With HSE06, we obtain for Cu3ScS3 [P21/m] an E_f of -0.94 eV/atom.
Calculations on Y2PtSn [Pmn21] with r²SCAN yield an E_f of -1.09 eV/atom.
With r2SCANh, we obtain for NaLaS2 [I41/amd] an E_f of -2.18 eV/atom.
Calculations on Co2Al4Si [C2/m] with r²SCAN yield an E_f of -0.34 eV/atom.
With rev-vdW-DF2, we obtain for Pd2S3Cl [C2/m] an E_f of -0.38 eV/atom.
Calculations on Mg2ZnWO6 [R3] with r2SCANh yield an E_f of -2.48 eV/atom.
With r²SCAN, we obtain for BaPbGa2S6 [P1] an E_f of -0.99 eV/atom.
With r²SCAN, we obtain for RbAgCu2F6 [P4/nbm] an E_f of -1.96 eV/atom.